Simulation summary

PBEsol on HSE06 geometries predicts that the model's only Si atom bonded to two O, one H and one Si in the Si in a stack of SiO2/Si(110) (remark: atoms' shifts narrowly missed their lab check; one small model of the interface; the frozen core made Si's shifts 12% too large in test molecules) has an initial-state Si 2p binding-energy shift (relative to the mean line inside the Si) of 0.55 eV.